DFT results

With r2SCAN, we obtain for Y2AgGa8 (P4/mmm) a colour parameter L* of 87, an a* value of -1, a color parameter b* of 0.00 and a C*ab of 1.
With r2SCAN+rVV10, we obtain for InSnSbSe (R3m) a colour parameter L* of 75, an a* value of -4, a color parameter b* of -3 and a C*ab of 5.
Calculations on GdInI (P-3m1) with r2SCAN+rVV10 yield a number of electrons in occupied 5d states per Gd atom of 2.0, a number of electrons in occupied 4f states per Gd atom of 7.1, a Gd 4f-band center vs. VBM (occupied states) of -6.29 eV, a number of electrons in occupied 5s states per In atom of 1.0, an In 5s-band center vs. VBM (occupied states) of -6.16 eV and a number of electrons in occupied 5p states per In atom of 2.3.
Calculations on CaPtZn11 (C2/m) with r2SCAN yield an imaginary part of the dielectric constant due to interband transitions at 0.5 eV of 149, an imaginary part of the dielectric constant due to interband transitions at 0.75 eV of 83, an imaginary part of the dielectric constant due to interband transitions at 1 eV of 46, an imaginary part of the dielectric constant due to interband transitions at 1.25 eV of 33, an imaginary part of the dielectric constant due to interband transitions at 1.5 eV of 28 and an imaginary part of the dielectric constant due to interband transitions at 2 eV of 19.
Calculations on ScPdIn2 (I4/mmm) with r2SCAN yield a number of electrons in occupied 5p states per In atom of 2.2 and a mean energy of the filled indium 5p states measured from the Fermi level of -3.14 eV.
With r2SCAN+U, we obtain for Na3Ni2GaO6 (C2/m) a m* of holes at 2° from the a-axis of 1.6 m₀, a hole eff. mass (2° from ab-plane normal) of 15 m₀ and a mh* (∥ b) of 21 m₀.
Calculations on Li4Nb3V3Sb2O16 (Cm) with HSE06 yield a max abs(m) in V atomic spheres of 2.01 μB and a max abs(m) in Nb atomic spheres of 0.14 μB.
With HSE06, we obtain for Na2MnScS4 (P2/m) a computed Eg of 0.00 eV.
Calculations on LiPrSn2 (Cmcm) with r2SCAN yield a reflectance at 450 nm of 49 %, a reflectance at 550 nm of 50 %, a reflectance at 633 nm of 54 % and a reflectance at 650 nm of 54 %.
Calculations on CuNiCrO4 (Imma) with r2SCAN+U (remark: metallic, and in good metals electrons carry most of the heat) yield a ratio of bulk to shear moduli (K/G) of 3.12, a longitudinal acoustic velocity of 6.92 km s⁻¹, a sound velocity vT (shear mode) of 3.28 km s⁻¹, an average elastic wave velocity vm of 3.69 km s⁻¹, a Debye characteristic temperature of 510 K and a κ_min of 1.6 W/m·K.
With r2SCAN, we obtain for Ti4As3 (I-43d) a plasma frequency ωp of 2.56 eV, an rms electron group velocity at EF of 2.22 ×10⁵ m/s and a ρ0λ product of 17.9 ×10⁻¹⁶ Ω m².
Calculations on Ba2LaRhO6 (Fm-3m) with r2SCAN yield a spontaneous magnetization of 0.15 T and a spin polarization of the density of states at the Fermi level of -100 %.